{"compound": "Si(110) slab with one H adsorbed on each Si atom of the top layer", "system": "RuO4 adsorbed, at a gas pressure of 10 Pa, in a 1.25 nm² simulation cell", "method": "transition-state theory on r²SCAN+rVV10", "remark": "not checked against measurements; a lower, reacted state exists; an electron probably moves on adsorption", "log10 of the equilibrium fractional coverage by the intact molecule at 250 °C, ignoring reactions": -8.3}
{"compound": "Mo native oxide, modeled as a-MoO₃ with 4.1 OH/nm²", "system": "bis(cyclopentadienyl)ruthenium adsorbed, at a gas pressure of 10 Pa, in a 1.46 nm² simulation cell", "method": "transition-state theory on optB88-vdW//r²SCAN+rVV10", "remark": "not checked against measurements; a structure isn't fully relaxed; an electron probably moves on adsorption; its electronic state is in doubt; one patch of a glass that a learned potential made; the adsorbed molecule is an ion", "log10 of the equilibrium fractional coverage by the intact molecule at 250 °C, ignoring reactions": -1.4}
{"compound": "W (110), bare", "system": "MoOCl4 adsorbed on a full inhibitor layer of aniline (bound by aniline → C6H6N* + ½ H2; 2.7 per nm²), at a gas pressure of 10 Pa, in a 1.48 nm² simulation cell", "method": "transition-state theory on rev-vdW-DF2//r²SCAN+rVV10", "remark": "not checked against measurements; the inhibitors move aside, over an unknown barrier; with estimated vibrations", "log10 of the equilibrium fractional coverage by the intact molecule at 400 °C, ignoring reactions": 0.0}
{"compound": "Cu (111), bare", "system": "Mo(C6H6)2 adsorbed, at a gas pressure of 10 Pa, in a 0.88 nm² simulation cell", "method": "transition-state theory on optB88-vdW//r²SCAN+rVV10", "remark": "not checked against measurements; a structure isn't fully relaxed", "log10 of the equilibrium fractional coverage by the intact molecule at 250 °C, ignoring reactions": -2.5}
{"compound": "methylated amorphous SiO2 (a model of SiOCH), with 2.8 Si-CH3 and 1.4 OH per nm²", "system": "bis(ethylcyclopentadienyl)ruthenium adsorbed on a full inhibitor layer of (3-aminopropyl)triethoxysilane (bound by APTES + H* → SiC7H18NO2* + C2H6O; 0.7 per nm²), 1.45 nm² cell, gas at 10 Pa", "method": "transition-state theory on ωB97M-V//r²SCAN+rVV10", "remark": "not checked against measurements; one patch of a glass that a learned potential made; the slab may have a lower form; with estimated vibrations", "log10 of the equilibrium fractional coverage by the intact molecule at 250 °C, ignoring reactions": -6.1}
{"compound": "amorphous HfO₂ with 6.7×10¹⁴ OH/cm²", "system": "tetrakis(dimethylamido)hafnium adsorbed on a full inhibitor layer of 1,2-ethanedithiol (bound by ethanedithiol + OH* → C2H5S2* + H2O; 3.3 per nm²), at a gas pressure of 10 Pa, in a 1.19 nm² simulation cell", "method": "transition-state theory on r²SCAN+rVV10", "remark": "not checked against measurements; one patch of a glass that a learned potential made; with estimated vibrations", "log10 of the equilibrium fractional coverage by the intact molecule at 250 °C, ignoring reactions": -8.8}
{"compound": "TiN(100) (clean surface)", "system": "MoCl5 adsorbed on a full inhibitor layer of diethyl sulfide (bound by Et2S → C2H5S* + C2H5*; 2.2 per nm²), less one molecule per cell,, at a gas pressure of 10 Pa, in a 1.78 nm² simulation cell", "method": "transition-state theory on rev-vdW-DF2//r²SCAN+rVV10", "remark": "not checked against measurements; its electronic state is in doubt; with estimated vibrations", "log10 of the equilibrium fractional coverage by the intact molecule at 400 °C, ignoring reactions": 0.0}
{"compound": "bare Co(0001)", "system": "bis(ethylcyclopentadienyl)ruthenium adsorbed on a full inhibitor layer of trimethoxy(propyl)silane (bound by Si(nPr)(OMe)3 → SiC6H15O3* + ½ H2; 1.4 per nm²), 1.47 nm² cell, gas at 10 Pa", "method": "transition-state theory on r²SCAN+rVV10", "remark": "not checked against measurements; the inhibitors move aside, over an unknown barrier; with estimated vibrations", "log10 of the equilibrium fractional coverage by the intact molecule at 250 °C, ignoring reactions": -6.3}
{"compound": "non-crystalline Si₃N₄ with 4.3 surface NH₂ and 4.3 surface NH per square nanometer", "system": "(1,3-cyclohexadiene)(methylcyclopentadienyl)iridium adsorbed, at a gas pressure of 10 Pa, in a 1.16 nm² simulation cell", "method": "transition-state theory on optB88-vdW//r²SCAN+rVV10", "remark": "not checked against measurements; one patch of a glass that a learned potential made; the slab has a lower form", "log10 of the equilibrium fractional coverage by the intact molecule at 250 °C, ignoring reactions": -4.7}
{"compound": "Mo (110), bare", "system": "MoCl5 adsorbed on a full inhibitor layer of 1-hexene (bound by BuCHCH2 → BuCHCH2*; 3.3 per nm²), less one molecule per cell,, at a gas pressure of 10 Pa, in a 1.54 nm² simulation cell", "method": "transition-state theory on r²SCAN+rVV10", "remark": "not checked against measurements; the inhibitors move aside, over an unknown barrier; with estimated vibrations", "log10 of the equilibrium fractional coverage by the intact molecule at 400 °C, ignoring reactions": 0.0}
{"compound": "amorphous Al₂O₃ with 7.2×10¹⁴ OH/cm²", "system": "bis(acetylacetonato)dioxomolybdenum adsorbed on a full inhibitor layer of aniline (bound by aniline + OH* → C6H6N* + H2O; 4.5 per nm²), less one molecule per cell,, at a gas pressure of 10 Pa, in a 1.11 nm² simulation cell", "method": "transition-state theory on rev-vdW-DF2//r²SCAN+rVV10", "remark": "not checked against measurements; crowded by its periodic images; one patch of a glass that a learned potential made; the slab has a lower form; with estimated vibrations", "log10 of the equilibrium fractional coverage by the intact molecule at 250 °C, ignoring reactions": -8.5}
{"compound": "bare Ru(0001)", "system": "hydridodimethylaluminium adsorbed, 1.01 nm² cell, gas at 10 Pa", "method": "transition-state theory on optB88-vdW//r²SCAN+rVV10", "remark": "not checked against measurements", "log10 of the equilibrium fractional coverage by the intact molecule at 250 °C, ignoring reactions": 0.0}
{"compound": "amorphous Ta2O5 with 4.7 OH per nm², carrying the product of Ru(PhEt)(Et-chd) → RuC8H12* + C8H10* (and then C8H10 leaves to the gas)", "system": "H2 adsorbed, at a gas pressure of 10 Pa, in a 1.27 nm² simulation cell", "method": "transition-state theory on HSE06-D3(BJ)//r²SCAN+rVV10", "remark": "not checked against measurements; includes a rearrangement of the surface; one patch of a glass that a learned potential made; the precursor's own reaction is doubtful; the slab has a lower form", "log10 of the equilibrium fractional coverage by the intact molecule at 250 °C, ignoring reactions": -8.1}
{"compound": "model of the native oxide film on cobalt, wurtzite CoO(0001) with bridging OH at a surface density of 5.7 nm⁻²", "system": "tetrakis(dimethylamido)hafnium adsorbed on a full inhibitor layer of 3-hexyne (bound by hexyne + H* → C6H11*; 2.8 per nm²), less one molecule per cell,, at a gas pressure of 10 Pa, in a 1.40 nm² simulation cell", "method": "transition-state theory on rev-vdW-DF2//r²SCAN+rVV10", "remark": "not checked against measurements; it binds more strongly between the inhibitors; rates may be too high at low temperature; this method nearly closes the oxide's gap; with estimated vibrations", "log10 of the equilibrium fractional coverage by the intact molecule at 250 °C, ignoring reactions": -8.5}
{"compound": "model native oxide of W: a-WO₃, 4.1 OH nm⁻²", "system": "MoCl5 adsorbed on a full inhibitor layer of acetic acid (bound by AcOH + OH* → C2H3O2* + H2O; 3.4 per nm²), at a gas pressure of 10 Pa, in a 1.46 nm² simulation cell", "method": "transition-state theory on optB88-vdW//r²SCAN+rVV10", "remark": "not checked against measurements; one patch of a glass that a learned potential made; with estimated vibrations", "log10 of the equilibrium fractional coverage by the intact molecule at 400 °C, ignoring reactions": -5.9}